Compound; Space group; Functional; Remark; E_ads(dissociated N₂, adjacent fragments, MLIP//MLIP) [eV]
FeIr₂Mg(1 1 0) surface; Fm3̄m; PET-MAD, on structures that it relaxed and DFT didn't; on (110), next to Fe, Ir and Mg; 0.02